Calculations on N on O's site next to N on O's site in beta-Ga2O3 (C2/m) (charge +1, spin 1/2, on the O site with 3 Ga at a mean 1.87 Å and the O site with 3 Ga at a mean 1.87 Å, about C2h symmetry, nucleus: Ga with 6 O at 1.91 to 2.12 Å, 4.35 Å from the atom with the most spin, mean of 4 alike) with PBEsol on HSE06 geometries (remark: this charge is never the stable one) yield an e²qQ/h for ⁶⁹Ga of 13.9 MHz and a spin-up minus spin-down electron count in the atom's Voronoi cell of 0.000 electrons.